DFT results

rhombohedral germanium(II) telluride (GeTe) in R3m, no. 160, polar rhombohedral structure, in compression along [10-10], other stresses relaxed
functional: DFT-r2SCAN
remark: past the first instability in r2SCAN
shortest Ge–Te bond length at peak stress among bonds present in the unstrained crystal: 2.64 Å
maximum Ge–Te bond length at peak stress (bonds as defined in the unstrained crystal): 3.90 Å